Computed values

| Crystal | Space group | Case | Method | Result |
|---|---|---|---|---|
| LiCaTiH6 | F-43m, no. 216 | fixed LiSrTiH6 cell | HSE06 | magnetic moment per atom 0.1 Bohr magnetons per atom |
| SiS2 | P63/mmc, no. 194 | - | optB88-vdW | density of states within about 0.2 eV of the Fermi energy 0.126 states/eV per atom; energy relative to the Ibam phase 565.7 meV per atom |
| ordered TiSi0.5Ge0.5 | C2/m, no. 12 | under biaxial strain of +1% in the (001) plane | r2SCAN | computed energy gap 0.0 eV |
| TiMo3N4 | P2/m, no. 10 | - | r2SCAN | enthalpy of formation -0.8 eV/atom |
| Li2IrOsO6 | R-3, no. 148 | under biaxial strain of -1% in the (0001) plane | PBE | density of states within about 0.2 eV of the Fermi energy 0.440 states/eV per atom; strain energy 1.536 meV per atom; mean in-plane stress (negative in compression) -2.233 GPa |
| MgAl3 | Cmmm, no. 65 | under biaxial strain of -3% in the (001) plane | MACE-MPA-0 (machine-learned potential) | atomic volume 17 Å3/atom |
| SiC | P63/mmc, no. 194 | - | LDA | density of states within about 0.2 eV of the Fermi energy 0.110 states/eV per atom |
| IrIn | Pm-3m, no. 221 | under biaxial strain of +1% in the (001) plane | PBE | atomic volume 17 Å3/atom |